{"formula": "Hf2IrGa8", "sg": "P4/mmm", "case": "H in an interstitial position", "xc": "r2SCAN meta-GGA", "relaxation volume of one H interstitial [Å³]": 3.8, "change in total magnetization of the cell upon insertion of one H atom [Bohr magnetons]": 0.00}